| Formula | Symmetry | Case | Method | Remark | Result |
|---|---|---|---|---|---|
| hexagonal Ba<sub>3</sub>Ti<sub>3</sub>O<sub>6</sub>(BO<sub>3</sub>)<sub>2</sub> | P-62m, no. 189 | - | G₀W₀@r2SCAN, with spin-orbit coupling where it matters, at 300 K | - | density-of-states mass of the electrons by G0W0 2.16 mₑ |
| Zr2CS MAX phase | P63/mmc | (10-12) surface | PBEsol | - | work function 3.20 eV |
| triclinic Hf<sub>7</sub>N<sub>8</sub> | P-1, no. 2 | wavelength: 633, thickness: 10 | r2SCAN, for the best-conducting or the mean polarisation | - | energy of the lowest plasmon for the best-conducting or the mean polarisation 2.60 eV |
| rhombohedral Li<sub>2</sub>SrAl<sub>2</sub>Sn<sub>2</sub> | R-3m, no. 166 | - | r2SCAN | - | shear modulus 30 GPa; Young's modulus 74 GPa |
| orthorhombic Ti<sub>3</sub>SnN | Cmcm, no. 63 | (010) face | r2SCAN | - | surface energy 1.71 J/m² |
| delta-AuSn | P63/mmc | - | LDA | - | bulk modulus 99 GPa |
| tetragonal AgCuCdSnS<sub>4</sub> | I-4, no. 82 | wavelength: 850, thickness: 800, diameter: 10, bias: 2.8, gap: HSE06, bands: hse06, hole mobility: 16 | HSE06, with r2SCAN's spin-orbit correction | with an input set by hand | computed band gap in the photodiode 1.08 eV |
| Bi12GaO20 | I23 | - | r2SCAN | - | density 9.27 g/cm³; energy above competing phases 23 meV/atom; cohesive energy 3.95 eV/atom; states at Fermi level 0.38 per eV per atom |